{"formula": "CaMg2Ge2", "sg": "No. 139", "xc": "DFT (r2SCAN)", "nearest neighbours (Ge–Ge) [Å]": 2.51, "nearest neighbours (Mg–Ge) [Å]": 2.72, "nearest neighbours (Ca–Ge) [Å]": 3.36}
{"formula": "K5VI8", "sg": "No. 65", "xc": "r2SCAN+U+rVV10", "magnetic moment [μB/atom]": 0.14}
{"formula": "Fe4NiPt", "sg": "No. 47", "xc": "DFT (r2SCAN)", "volume [Å³/atom]": 12.5}
{"formula": "Pd8Cu2Sn", "sg": "No. 12", "xc": "DFT (r2SCAN)", "elastic constant (C11) [GPa]": 259, "elastic constant (C12) [GPa]": 151, "elastic constant (C13) [GPa]": 113, "elastic constant (C22) [GPa]": 215, "elastic constant (C23) [GPa]": 151, "elastic constant (C33) [GPa]": 263}
{"formula": "Pd8Zn2Se", "sg": "No. 71", "xc": "DFT (r2SCAN)", "field gradient Vzz (Zn) [×10²¹ V/m²]": -0.86, "field gradient's asymmetry (Zn)": 0.44, "quadrupole coupling size (Zn) [MHz]": 2.55, "highest NQR line (Zn) [MHz]": 0.738, "field gradient Vzz (Se) [×10²¹ V/m²]": -5.38, "field gradient's asymmetry (Se)": 0.91}
{"formula": "Fr2Mg2Po3", "sg": "C2/m", "xc": "r2SCAN+rVV10", "electron effective mass [m_e]": 0.17}
{"formula": "BaCaInN", "sg": "No. 63", "xc": "r2SCAN+rVV10", "wavelength (dip in reflectance) [nm]": 410, "reflectance (dip in reflectance) [%]": 31}
{"formula": "C14H14Cu2I2N4", "sg": "C2/c", "xc": "r2SCAN+SOC", "valence spin splitting [meV]": 0.00, "valence spin splitting coefficient α [eV Å]": 0.00, "conduction spin splitting [meV]": 0.00, "conduction spin splitting coefficient α [eV Å]": 0.00}